Relaxed structures from a DFT study of the reaction O-Ta(NMe2)4* + H2O2 → O-Ta(NMe2)3(OOH)* + HNMe2 (co-reactant's ligand exchange; following O-H* + Ta(NMe2)5 → O-Ta(NMe2)4* + HNMe2; the grafted Ta is bonded to one O of the surface) on α-cristobalite SiO2(101) with 4.9 single silanols per nm²

They can include metastable forms, forms that only their symmetry keeps from distorting, and reference structures, such as a clean host or a free molecule. Many lattices were held, and may come from another functional. Learned potentials proposed many of the starting structures, and made any amorphous part.

A slab (8 C, 39 H, 4 N, 64 O, 32 Si and 1 Ta atoms), relaxed in r2SCAN+rVV10 with the first 40 atoms held:
148
Lattice="12.8567 0 0 -2.0524 12.6918 0 0 0 27.5" pbc="T T F"
H 7.08 2.814 6
H 3.353 5.987 6
H -0.375 9.16 6
H 8.755 12.333 6
H 1.73 0.184 6.474
H 10.859 3.357 6.474
H 7.132 6.53 6.474
H 3.405 9.703 6.474
O 5.86 1.102 7.332
O 2.133 4.275 7.332
O 11.262 7.448 7.332
O 7.535 10.621 7.332
Si 6.589 2.542 7.355
Si 2.862 5.715 7.355
Si -0.866 8.888 7.355
Si 8.264 12.061 7.355
Si 2.254 0.294 7.843
O 9.266 0.518 7.774
Si 11.383 3.467 7.843
O 5.539 3.691 7.774
Si 7.656 6.64 7.843
O 1.812 6.864 7.774
Si 3.929 9.813 7.843
O 10.942 10.037 7.774
O 0 2.816 7.898
O 9.129 5.989 7.898
O 5.402 9.162 7.898
O 1.675 12.335 7.898
Si 5.232 0.017 8.345
O 2.383 1.84 8.29
Si 1.505 3.19 8.345
O 11.512 5.013 8.29
Si 10.634 6.363 8.345
O 7.785 8.186 8.29
Si 6.907 9.536 8.345
O 4.058 11.358 8.29
O 7.806 2.577 8.414
O 4.078 5.75 8.414
O 0.351 8.923 8.414
O 9.48 12.096 8.414
Si 10.779 11.24 8.848
Si 9.105 1.718 8.854
O 10.408 2.674 8.866
Si 5.376 4.893 8.858
O 6.683 5.844 8.868
Si 1.646 8.069 8.856
O 2.959 9.011 8.867
O -0.773 12.193 8.867
O 5.307 0.645 9.826
O 1.54 3.826 9.826
O 10.66 6.98 9.833
O 6.932 10.149 9.84
O 8.911 1.138 10.349
O 10.561 10.672 10.342
O 5.164 4.343 10.366
O 1.392 7.549 10.366
O 0.062 2.133 11.196
O 1.837 11.586 11.165
Si 4.645 0.327 11.258
Si 0.864 3.54 11.256
O 9.199 5.306 11.252
Si 9.994 6.721 11.275
O 5.514 8.448 11.264
Si 6.297 9.872 11.296
O 3.582 1.512 11.565
O -0.143 4.747 11.612
O 8.984 7.932 11.609
O 5.265 11.054 11.669
Si 9.378 1.324 11.888
Si 5.615 4.497 11.915
Si 1.901 7.695 11.896
Si 11.085 10.866 11.86
O 3.371 7.046 12.005
O -0.295 10.247 12.023
O 10.861 0.729 12.125
O 7.1 3.899 12.132
Si 12.406 1.108 12.35
O 9.475 2.89 12.289
O -1.654 12.43 12.264
O 5.772 0.341 12.416
O 2.02 3.498 12.388
Si 8.647 4.274 12.38
O 5.695 6.039 12.393
O 11.154 6.718 12.402
Si 4.892 7.441 12.377
O 2.037 9.235 12.396
O 7.462 9.872 12.421
Si 1.235 10.646 12.352
Si 3.335 2.615 12.721
O 8.351 0.523 12.838
O 4.588 3.637 12.833
Si -0.379 5.864 12.763
Si 8.816 9.052 12.774
O 10.057 10.085 12.828
Si 5.046 12.175 12.831
O 0.881 6.875 12.852
O 1.339 11.508 13.72
O -0.227 1.822 13.806
O 8.813 4.947 13.856
O 5.038 8.111 13.851
H 4.924 9.07 13.916
H 3.136 0.852 14.044
H 0.684 1.785 14.135
O 3.015 1.817 14.111
H -0.45 4.192 14.24
O -0.697 5.124 14.179
H 9.721 5.089 14.159
O 8.738 8.353 14.232
O 4.839 11.459 14.249
H 8.261 7.518 14.29
H 6.366 2.588 14.351
H 2.026 11.392 14.448
H 8.776 2.248 14.885
H 6.561 10.139 14.897
H 5.152 1.797 15.363
C 6.16 2.227 15.365
H 1.81 9.405 15.38
H 3.57 9.361 15.527
N 7.149 1.247 15.768
C 8.494 1.79 15.84
C 6.883 10.099 15.931
H 6.156 3.094 16.042
C 2.66 9.764 15.978
H 7.955 10.331 15.96
N 2.698 11.228 16.031
H 9.214 1.003 16.072
H 0.609 11.504 16.125
Ta 4.577 12.104 16.176
H 6.762 9.072 16.304
H 8.557 2.569 16.614
C 1.51 11.746 16.704
H 3.62 0.141 16.805
N 6.145 11.051 16.761
H 2.558 9.326 16.983
H 1.382 11.314 17.705
H 6.733 1.984 18.046
H 7.819 11.28 18.008
C 6.743 11.072 18.09
N 4.126 12.65 18.073
H 6.64 10.096 18.587
H 3.488 10.698 18.57
C 6.372 1.229 18.742
H 6.291 11.838 18.716
C 3.64 11.674 19.036
H 5.431 1.585 19.19
H 2.694 11.995 19.494
H 7.1 1.14 19.565
H 4.363 11.542 19.856

A slab (8 C, 39 H, 4 N, 64 O, 32 Si and 1 Ta atoms), relaxed in r2SCAN+rVV10 with the first 40 atoms held:
148
Lattice="12.8567 0 0 -2.0524 12.6918 0 0 0 27.5" pbc="T T F"
H 7.08 2.814 6
H 3.353 5.987 6
H -0.375 9.16 6
H 8.755 12.333 6
H 1.73 0.184 6.474
H 10.859 3.357 6.474
H 7.132 6.53 6.474
H 3.405 9.703 6.474
O 5.86 1.102 7.332
O 2.133 4.275 7.332
O 11.262 7.448 7.332
O 7.535 10.621 7.332
Si 6.589 2.542 7.355
Si 2.862 5.715 7.355
Si -0.866 8.888 7.355
Si 8.264 12.061 7.355
Si 2.254 0.294 7.843
O 9.266 0.518 7.774
Si 11.383 3.467 7.843
O 5.539 3.691 7.774
Si 7.656 6.64 7.843
O 1.812 6.864 7.774
Si 3.929 9.813 7.843
O 10.942 10.037 7.774
O 0 2.816 7.898
O 9.129 5.989 7.898
O 5.402 9.162 7.898
O 1.675 12.335 7.898
Si 5.232 0.017 8.345
O 2.383 1.84 8.29
Si 1.505 3.19 8.345
O 11.512 5.013 8.29
Si 10.634 6.363 8.345
O 7.785 8.186 8.29
Si 6.907 9.536 8.345
O 4.058 11.358 8.29
O 7.806 2.577 8.414
O 4.078 5.75 8.414
O 0.351 8.923 8.414
O 9.48 12.096 8.414
Si 10.779 11.24 8.848
Si 9.105 1.718 8.854
O 10.408 2.674 8.867
Si 5.376 4.893 8.858
O 6.683 5.844 8.868
Si 1.646 8.069 8.856
O 2.959 9.011 8.867
O -0.773 12.193 8.867
O 5.308 0.645 9.827
O 1.539 3.826 9.826
O 10.661 6.98 9.833
O 6.931 10.149 9.84
O 8.91 1.138 10.349
O 10.561 10.672 10.341
O 5.163 4.342 10.366
O 1.392 7.55 10.367
O 0.06 2.135 11.197
O 1.834 11.587 11.164
Si 4.644 0.327 11.258
Si 0.863 3.542 11.256
O 9.198 5.306 11.251
Si 9.993 6.722 11.274
O 5.512 8.449 11.264
Si 6.297 9.872 11.296
O 3.583 1.513 11.564
O -0.142 4.75 11.612
O 8.983 7.933 11.606
O 5.265 11.055 11.669
Si 9.376 1.325 11.889
Si 5.614 4.497 11.915
Si 1.9 7.698 11.897
Si 11.083 10.867 11.86
O 3.369 7.048 12.008
O -0.297 10.247 12.023
O 10.859 0.73 12.127
O 7.099 3.899 12.132
O 9.473 2.89 12.29
O -1.656 12.43 12.263
O 5.77 0.339 12.417
Si 12.404 1.109 12.35
O 2.019 3.5 12.388
Si 8.646 4.275 12.379
O 5.693 6.039 12.392
O 11.152 6.719 12.401
Si 4.891 7.442 12.378
O 2.036 9.238 12.396
O 7.46 9.871 12.422
Si 1.233 10.648 12.352
Si 3.334 2.616 12.72
O 8.349 0.524 12.839
O 4.587 3.637 12.834
Si -0.38 5.867 12.763
Si 8.815 9.05 12.773
O 10.055 10.086 12.828
Si 5.045 12.174 12.831
O 0.878 6.879 12.853
O 1.336 11.512 13.719
O -0.228 1.821 13.807
O 8.812 4.95 13.855
O 5.039 8.11 13.852
H 4.934 9.07 13.918
H 3.132 0.851 14.042
H 0.683 1.786 14.135
O 3.012 1.816 14.11
H -0.449 4.196 14.242
O -0.698 5.127 14.179
H 9.721 5.089 14.159
O 8.738 8.347 14.229
O 4.84 11.457 14.248
H 8.274 7.505 14.283
H 6.34 2.576 14.36
H 2.022 11.395 14.45
H 8.759 2.246 14.883
H 6.57 10.145 14.89
H 5.136 1.764 15.368
C 6.138 2.209 15.373
H 1.778 9.413 15.387
H 3.54 9.354 15.498
N 7.14 1.241 15.774
C 8.479 1.796 15.843
C 6.885 10.095 15.926
C 2.643 9.762 15.969
H 7.957 10.326 15.964
N 2.692 11.226 16.025
H 9.206 1.018 16.084
H 6.12 3.073 16.053
H 0.605 11.514 16.131
Ta 4.575 12.095 16.177
H 6.762 9.065 16.288
H 8.535 2.584 16.608
C 1.51 11.751 16.705
H 3.627 0.146 16.804
N 6.142 11.039 16.76
H 2.557 9.322 16.974
H 1.387 11.32 17.706
H 7.81 11.268 18.014
H 6.73 1.966 18.06
C 6.736 11.049 18.091
N 4.128 12.63 18.078
H 6.642 10.066 18.575
H 3.495 10.674 18.562
H 6.277 11.804 18.725
C 6.377 1.205 18.754
C 3.646 11.647 19.036
H 5.44 1.555 19.215
H 2.7 11.963 19.498
H 7.114 1.112 19.569
H 4.371 11.51 19.853

A slab (6 C, 34 H, 3 N, 66 O, 32 Si and 1 Ta atoms), relaxed in r2SCAN+rVV10 with the first 40 atoms held:
142
Lattice="12.8567 0 0 -2.0524 12.6918 0 0 0 27.5" pbc="T T F"
H 7.08 2.814 6
H 3.353 5.987 6
H -0.375 9.16 6
H 8.755 12.333 6
H 1.73 0.184 6.474
H 10.859 3.357 6.474
H 7.132 6.53 6.474
H 3.405 9.703 6.474
O 5.86 1.102 7.332
O 2.133 4.275 7.332
O 11.262 7.448 7.332
O 7.535 10.621 7.332
Si 6.589 2.542 7.355
Si 2.862 5.715 7.355
Si -0.866 8.888 7.355
Si 8.264 12.061 7.355
Si 2.254 0.294 7.843
O 9.266 0.518 7.774
Si 11.383 3.467 7.843
O 5.539 3.691 7.774
Si 7.656 6.64 7.843
O 1.812 6.864 7.774
Si 3.929 9.813 7.843
O 10.942 10.037 7.774
O 0 2.816 7.898
O 9.129 5.989 7.898
O 5.402 9.162 7.898
O 1.675 12.335 7.898
Si 5.232 0.017 8.345
O 2.383 1.84 8.29
Si 1.505 3.19 8.345
O 11.512 5.013 8.29
Si 10.634 6.363 8.345
O 7.785 8.186 8.29
Si 6.907 9.536 8.345
O 4.058 11.358 8.29
O 7.806 2.577 8.414
O 4.078 5.75 8.414
O 0.351 8.923 8.414
O 9.48 12.096 8.414
Si 9.109 1.721 8.848
Si 5.379 4.89 8.849
O 10.408 2.679 8.865
O 6.678 5.851 8.865
Si 1.651 8.064 8.854
O 2.953 9.022 8.866
Si 10.781 11.238 8.854
O -0.773 12.194 8.867
O 5.218 0.669 9.821
O 1.533 3.85 9.813
O 10.655 7.008 9.824
O 6.883 10.186 9.829
O 8.945 1.134 10.343
O 5.213 4.266 10.331
O 1.465 7.472 10.347
O 10.593 10.663 10.353
O 0.096 2.18 11.233
O 9.161 5.386 11.248
Si 4.597 0.465 11.293
Si 0.857 3.609 11.25
Si 9.978 6.785 11.265
O 5.459 8.557 11.302
Si 6.245 9.972 11.297
O 1.82 11.713 11.353
O 3.56 1.653 11.646
O -0.18 4.806 11.569
O 8.984 8.011 11.598
O 5.238 11.177 11.683
Si 9.441 1.383 11.863
Si 5.689 4.516 11.859
Si 1.95 7.68 11.881
Si -1.759 10.877 11.88
O 10.905 0.765 12.142
O 5.824 6.092 12.147
O 3.417 7.051 12.123
O -0.289 10.256 12.102
O 9.566 2.958 12.197
O 7.151 3.889 12.162
O 2.077 9.245 12.243
O -1.63 12.445 12.244
O 5.824 0.578 12.353
Si 12.456 1.133 12.374
O 2.011 3.659 12.379
Si 8.697 4.308 12.371
O 11.138 6.787 12.397
Si 4.963 7.44 12.373
O 7.446 10.005 12.384
Si 1.251 10.622 12.42
Si -0.394 5.917 12.731
Si 8.757 9.135 12.745
O 8.39 0.638 12.831
Si 3.326 2.804 12.775
O 4.631 3.767 12.827
O 0.885 6.902 12.827
O 10.042 10.114 12.846
Si 5.049 12.339 12.798
O -0.16 1.808 13.84
H 6.092 1.782 13.867
O 8.942 4.947 13.852
O 5.183 7.976 13.886
O 1.392 11.199 13.928
H 9.865 4.94 14.149
O -0.748 5.175 14.141
H 0.75 1.759 14.175
O 2.966 2.175 14.219
H 6.101 8.102 14.165
O 8.396 8.421 14.168
H 2.285 11.401 14.238
H -0.342 4.314 14.298
O 4.721 11.812 14.268
H 8.808 7.57 14.354
H 3.67 1.702 14.713
H 7.953 11.942 14.712
O 6.195 1.932 14.832
H 9.832 1.717 14.93
H 4.783 9.806 15.34
O 5.144 1.049 15.379
C 7.553 11.866 15.735
H 7.025 10.912 15.817
C 9.395 1.571 15.928
N 8.721 0.291 16.026
Ta 6.761 0.048 16.077
H 8.696 2.389 16.12
H 3.458 9.185 16.326
C 4.415 9.723 16.357
H 8.402 11.847 16.432
H 10.218 1.634 16.655
H 5.116 9.116 16.947
N 4.243 11.039 16.964
H 4.755 2.235 17.243
N 6.545 1.226 17.693
C 5.479 2.147 18.05
H 5.889 3.143 18.267
H 2.712 10.383 18.251
C 3.681 10.897 18.301
H 8.375 0.557 18.509
C 7.55 1.226 18.751
H 3.538 11.869 18.77
H 7.948 2.238 18.913
H 4.342 10.288 18.934
H 4.957 1.81 18.958
H 7.105 0.897 19.702

A slab (6 C, 34 H, 3 N, 66 O, 32 Si and 1 Ta atoms), relaxed in r2SCAN+rVV10 with the first 40 atoms held:
142
Lattice="12.8567 0 0 -2.0524 12.6918 0 0 0 27.5" pbc="T T F"
H 7.08 2.814 6
H 3.353 5.987 6
H -0.375 9.16 6
H 8.755 12.333 6
H 1.73 0.184 6.474
H 10.859 3.357 6.474
H 7.132 6.53 6.474
H 3.405 9.703 6.474
O 5.86 1.102 7.332
O 2.133 4.275 7.332
O 11.262 7.448 7.332
O 7.535 10.621 7.332
Si 6.589 2.542 7.355
Si 2.862 5.715 7.355
Si -0.866 8.888 7.355
Si 8.264 12.061 7.355
Si 2.254 0.294 7.843
O 9.266 0.518 7.774
Si 11.383 3.467 7.843
O 5.539 3.691 7.774
Si 7.656 6.64 7.843
O 1.812 6.864 7.774
Si 3.929 9.813 7.843
O 10.942 10.037 7.774
O 0 2.816 7.898
O 9.129 5.989 7.898
O 5.402 9.162 7.898
O 1.675 12.335 7.898
Si 5.232 0.017 8.345
O 2.383 1.84 8.29
Si 1.505 3.19 8.345
O 11.512 5.013 8.29
Si 10.634 6.363 8.345
O 7.785 8.186 8.29
Si 6.907 9.536 8.345
O 4.058 11.358 8.29
O 7.806 2.577 8.414
O 4.078 5.75 8.414
O 0.351 8.923 8.414
O 9.48 12.096 8.414
Si 9.109 1.721 8.845
O 10.409 2.68 8.865
Si 5.38 4.89 8.851
O 6.678 5.85 8.865
Si 1.651 8.065 8.859
O 2.953 9.022 8.866
Si 10.777 11.239 8.85
O -0.772 12.189 8.869
O 5.239 0.643 9.829
O 1.547 3.835 9.822
O 10.663 7.008 9.823
O 6.886 10.182 9.83
O 8.946 1.132 10.337
O 5.216 4.271 10.336
O 10.536 10.675 10.344
O 1.465 7.5 10.363
O 0.149 2.119 11.224
O 9.188 5.354 11.227
Si 4.633 0.433 11.304
Si 0.887 3.561 11.262
Si 9.996 6.758 11.265
O 5.489 8.537 11.311
Si 6.266 9.957 11.305
O 1.838 11.691 11.389
O 3.588 1.623 11.631
O -0.165 4.739 11.599
O 8.992 7.969 11.615
O 5.258 11.156 11.705
Si 9.465 1.367 11.851
Si 5.707 4.504 11.862
Si 1.949 7.67 11.905
Si 11.096 10.837 11.854
O -0.289 10.196 11.95
O 10.929 0.734 12.1
O 7.172 3.874 12.143
O 3.427 7.053 12.113
O 9.596 2.939 12.199
O 5.828 6.076 12.176
O 2.048 9.22 12.346
O -1.607 12.394 12.277
O 5.852 0.555 12.367
Si 12.476 1.087 12.363
O 2.036 3.595 12.402
Si 8.72 4.286 12.359
O 11.162 6.747 12.388
Si 4.972 7.432 12.385
O 7.478 9.988 12.379
Si 1.212 10.596 12.416
Si -0.381 5.87 12.741
O 8.421 0.627 12.824
Si 3.369 2.758 12.774
O 4.66 3.735 12.83
O 0.904 6.845 12.832
Si 8.773 9.102 12.754
O 10.073 10.064 12.845
Si 5.082 12.324 12.817
O -0.173 1.78 13.829
O 8.955 4.94 13.835
H 6.228 1.838 13.884
O 5.168 7.976 13.897
O 1.271 11.146 13.94
H 9.873 4.924 14.147
H 1.169 12.09 14.096
H 0.723 1.732 14.193
O 3.065 2.067 14.209
O -0.75 5.145 14.157
H 6.076 8.13 14.189
O 8.409 8.402 14.181
H -0.369 4.272 14.31
O 4.813 11.823 14.299
H 8.785 7.532 14.356
H 3.838 1.761 14.743
H 7.959 11.808 14.709
O 6.34 1.974 14.849
H 9.939 1.596 14.952
H 4.494 9.822 15.299
O 5.263 1.123 15.392
C 7.585 11.744 15.743
H 7.022 10.811 15.835
C 9.527 1.452 15.962
Ta 6.833 0.039 16.092
N 8.806 0.199 16.065
H 8.867 2.293 16.187
H 3.245 9.297 16.432
C 4.243 9.746 16.351
H 8.452 11.687 16.416
H 10.375 1.475 16.664
H 4.954 9.068 16.844
N 4.258 11.058 16.996
H 4.947 2.347 17.239
N 6.687 1.255 17.694
C 5.693 2.262 18.026
H 6.169 3.243 18.168
H 2.831 10.486 18.432
C 3.836 10.927 18.384
H 8.472 0.494 18.532
C 7.704 1.239 18.741
H 8.183 2.225 18.837
H 4.514 10.258 18.932
H 3.816 11.896 18.879
H 5.185 2.012 18.969
H 7.249 1.006 19.714

A slab (6 C, 34 H, 3 N, 66 O, 32 Si and 1 Ta atoms), relaxed in r2SCAN+rVV10 with the first 40 atoms held:
142
Lattice="12.8567 0 0 -2.0524 12.6918 0 0 0 27.5" pbc="T T F"
H 7.08 2.814 6
H 3.353 5.987 6
H -0.375 9.16 6
H 8.755 12.333 6
H 1.73 0.184 6.474
H 10.859 3.357 6.474
H 7.132 6.53 6.474
H 3.405 9.703 6.474
O 5.86 1.102 7.332
O 2.133 4.275 7.332
O 11.262 7.448 7.332
O 7.535 10.621 7.332
Si 6.589 2.542 7.355
Si 2.862 5.715 7.355
Si -0.866 8.888 7.355
Si 8.264 12.061 7.355
Si 2.254 0.294 7.843
O 9.266 0.518 7.774
Si 11.383 3.467 7.843
O 5.539 3.691 7.774
Si 7.656 6.64 7.843
O 1.812 6.864 7.774
Si 3.929 9.813 7.843
O 10.942 10.037 7.774
O 0 2.816 7.898
O 9.129 5.989 7.898
O 5.402 9.162 7.898
O 1.675 12.335 7.898
Si 5.232 0.017 8.345
O 2.383 1.84 8.29
Si 1.505 3.19 8.345
O 11.512 5.013 8.29
Si 10.634 6.363 8.345
O 7.785 8.186 8.29
Si 6.907 9.536 8.345
O 4.058 11.358 8.29
O 7.806 2.577 8.414
O 4.078 5.75 8.414
O 0.351 8.923 8.414
O 9.48 12.096 8.414
Si 9.109 1.721 8.85
O 10.409 2.679 8.865
Si 5.378 4.89 8.854
O 6.679 5.849 8.865
Si 1.651 8.065 8.858
O 2.954 9.021 8.866
Si 10.777 11.237 8.851
O -0.773 12.189 8.868
O 5.229 0.661 9.827
O 1.535 3.845 9.816
O 10.657 7.015 9.82
O 6.918 10.163 9.83
O 8.946 1.146 10.349
O 5.2 4.288 10.345
O 10.545 10.664 10.342
O 1.461 7.498 10.36
O 0.113 2.161 11.234
O 9.166 5.375 11.22
Si 4.605 0.438 11.294
Si 0.866 3.595 11.256
Si 9.975 6.779 11.256
O 5.457 8.555 11.313
Si 6.257 9.961 11.286
O 1.811 11.694 11.335
O -0.175 4.786 11.579
O 8.971 7.995 11.597
O 5.268 11.2 11.589
O 3.576 1.627 11.667
Si 9.436 1.391 11.874
Si 5.674 4.526 11.878
Si 1.927 7.696 11.903
Si 11.069 10.859 11.862
O -0.322 10.212 12.014
O 10.901 0.775 12.15
O 3.397 7.076 12.144
O 9.553 2.964 12.222
O 7.144 3.913 12.155
O 5.788 6.098 12.201
O -1.643 12.422 12.242
O 2.033 9.253 12.311
O 5.813 0.515 12.381
Si 12.459 1.121 12.376
O 2.026 3.644 12.38
Si 8.69 4.321 12.363
O 11.133 6.773 12.388
Si 4.941 7.462 12.401
O 7.435 9.991 12.397
Si 1.191 10.63 12.4
Si -0.404 5.903 12.733
Si 8.747 9.114 12.75
O 8.38 0.639 12.833
Si 3.332 2.782 12.788
O 4.632 3.749 12.846
O 0.87 6.892 12.836
O 10.029 10.097 12.846
Si 5.076 12.296 12.765
O -0.147 1.795 13.84
O 8.935 5 13.827
O 5.138 8.028 13.908
O 1.215 11.26 13.889
H 5.926 1.435 14.033
H 9.854 4.981 14.135
O -0.766 5.166 14.144
H 1.88 11.93 14.124
H 0.769 1.765 14.161
O 2.936 2.144 14.223
H 6.042 8.254 14.167
O 8.398 8.393 14.17
O 4.816 11.635 14.185
H -0.38 4.296 14.299
H 8.727 7.495 14.303
H 3.538 1.529 14.686
O 5.857 1.462 15.012
H 7.809 12.561 14.961
O 4.853 0.409 15.254
H 7.031 11.003 15.287
H 3.381 8.795 15.581
C 7.383 11.926 15.749
H 2.497 10.308 15.785
Ta 4.434 12.107 16.094
H 9.23 1.834 16.342
C 3.174 9.604 16.293
H 8.184 11.674 16.456
N 6.301 12.609 16.459
H 5.622 8.548 16.716
N 4.407 10.263 16.704
H 4.63 1.885 17.032
C 8.828 1.134 17.089
H 2.63 9.206 17.16
C 5.351 9.393 17.363
H 8.014 1.626 17.622
H 6.257 9.945 17.618
N 5.842 0.331 17.769
H 9.636 0.908 17.799
C 5.026 1.51 17.973
H 4.924 8.979 18.288
H 5.608 2.315 18.449
H 4.182 1.286 18.642
H 4.912 11.656 18.928
C 4.251 12.515 19.052
H 6.854 0.597 19.608
H 3.4 12.206 19.678

A slab (6 C, 34 H, 3 N, 66 O, 32 Si and 1 Ta atoms), relaxed in r2SCAN+rVV10 with the first 40 atoms held:
142
Lattice="12.8567 0 0 -2.0524 12.6918 0 0 0 27.5" pbc="T T F"
H 7.08 2.814 6
H 3.353 5.987 6
H -0.375 9.16 6
H 8.755 12.333 6
H 1.73 0.184 6.474
H 10.859 3.357 6.474
H 7.132 6.53 6.474
H 3.405 9.703 6.474
O 5.86 1.102 7.332
O 2.133 4.275 7.332
O 11.262 7.448 7.332
O 7.535 10.621 7.332
Si 6.589 2.542 7.355
Si 2.862 5.715 7.355
Si -0.866 8.888 7.355
Si 8.264 12.061 7.355
Si 2.254 0.294 7.843
O 9.266 0.518 7.774
Si 11.383 3.467 7.843
O 5.539 3.691 7.774
Si 7.656 6.64 7.843
O 1.812 6.864 7.774
Si 3.929 9.813 7.843
O 10.942 10.037 7.774
O 0 2.816 7.898
O 9.129 5.989 7.898
O 5.402 9.162 7.898
O 1.675 12.335 7.898
Si 5.232 0.017 8.345
O 2.383 1.84 8.29
Si 1.505 3.19 8.345
O 11.512 5.013 8.29
Si 10.634 6.363 8.345
O 7.785 8.186 8.29
Si 6.907 9.536 8.345
O 4.058 11.358 8.29
O 7.806 2.577 8.414
O 4.078 5.75 8.414
O 0.351 8.923 8.414
O 9.48 12.096 8.414
Si 9.11 1.721 8.849
O 10.409 2.68 8.866
Si 5.378 4.89 8.856
O 6.679 5.848 8.866
Si 1.65 8.064 8.857
O 2.954 9.021 8.867
Si 10.777 11.237 8.851
O -0.772 12.189 8.868
O 5.227 0.656 9.831
O 1.535 3.859 9.807
O 10.674 7.009 9.82
O 6.905 10.162 9.835
O 8.951 1.144 10.349
O 10.542 10.663 10.34
O 5.201 4.295 10.351
O 1.457 7.488 10.354
O 0.165 2.146 11.23
O 9.181 5.366 11.22
Si 4.622 0.432 11.306
Si 0.882 3.597 11.251
Si 9.992 6.768 11.255
O 5.48 8.533 11.329
Si 6.278 9.939 11.303
O 1.848 11.683 11.369
O -0.179 4.767 11.59
O 8.988 7.985 11.582
O 3.593 1.614 11.697
O 5.285 11.165 11.659
Si 9.473 1.388 11.864
Si 5.686 4.515 11.884
Si 1.938 7.678 11.892
Si 11.092 10.844 11.853
O -0.297 10.193 11.97
O 10.94 0.774 12.118
O 7.16 3.899 12.141
O 3.408 7.05 12.113
O 9.578 2.959 12.22
O 5.804 6.083 12.232
O -1.614 12.404 12.243
O 2.056 9.233 12.301
O 5.855 0.524 12.372
Si 12.497 1.108 12.369
O 2.057 3.673 12.356
Si 8.704 4.309 12.358
O 11.142 6.763 12.394
Si 4.943 7.442 12.41
O 7.47 9.971 12.398
Si 1.206 10.604 12.407
Si -0.394 5.893 12.738
Si 8.781 9.092 12.748
O 8.433 0.629 12.837
Si 3.336 2.789 12.796
O 0.884 6.876 12.83
O 10.063 10.075 12.843
Si 5.116 12.31 12.785
O 4.653 3.733 12.858
O -0.119 1.783 13.833
O 8.937 4.978 13.83
O 5.097 8.015 13.92
O 1.179 11.195 13.906
H 5.773 1.29 13.957
H 0.804 1.787 14.139
H 9.856 4.957 14.14
O 2.889 2.176 14.225
O -0.755 5.167 14.155
H 5.997 8.159 14.239
O 8.456 8.349 14.161
O 4.833 11.745 14.247
H 1.849 11.827 14.223
H -0.352 4.306 14.322
H 8.77 7.442 14.261
H 3.459 1.537 14.708
O 5.729 1.414 14.937
H 6.505 10.379 14.897
O 4.674 0.445 15.298
H 8.003 11.126 15.489
C 7.043 10.682 15.791
Ta 4.439 12.317 16.105
H 7.901 2.177 16.307
H 7.28 9.787 16.385
H 1.442 10.207 16.401
H 3.493 8.817 16.632
N 6.259 11.629 16.578
H 1.518 11.925 16.831
N 3.369 10.902 16.938
C 1.915 10.938 17.068
C 7.334 2.25 17.241
H 6.672 3.124 17.163
C 3.875 9.586 17.316
H 4.963 9.567 17.285
N 6.58 1.036 17.488
H 7.992 12.309 17.574
C 6.99 11.919 17.806
H 8.053 2.437 18.052
H 1.634 10.693 18.102
H 3.544 9.332 18.332
H 7.131 11.002 18.397
H 6.456 12.646 18.415
C 5.851 1.089 18.739
H 5.131 1.922 18.739
H 5.305 0.159 18.906
H 6.535 1.246 19.587
